Simulation summary

Compound, System, Theory, Remark, Result
bare r-SnO2(110) (r = rutile), "reaction Sn(tfac)4* + 4 H* (on O) → Sn vacancy holding 4 H + Sn(tfac)4(g) (tfac = trifluoroacetylacetonate) at a top Sn atom (originally bonded to 5 O), 1.29 nm² cell", RPBE//r2SCAN+rVV10, not checked against measurements; a state may be metastable; crowded by its periodic images; sensitive to the slab's thickness, energy required for desorption of the etch product -2.19 eV
interstitial Ti atom in organosilicate glass (SiCOH) with 25% CH2 bridges, "charge +2, mean over cells' lowest sites", r²SCAN, the glass is a bond-switching model, "Bader effective charge of Ti, positive for electron loss 1.61 e; total magnetic moment 2 Bohr magnetons"
gaseous InH(NH2)2, name: diamidohydridoindium, binary-encounter-Bethe (BEB) theory on G0W0 levels//ωB97X-D3(BJ), not checked against measurements, peak position of the electron-impact ionization cross section 77 eV
O atom on the mixed Al/Rh-terminated RhAl(110) surface bearing 5.9 Al(CH3)/nm², 1.01 nm² cell, rev-vdW-DF2, an adsorbed state may be short-lived, nearest-neighbour O_ads–Al_surf distance 1.75 angstrom; nearest-neighbour O_ads–Rh_surf distance 2.25 angstrom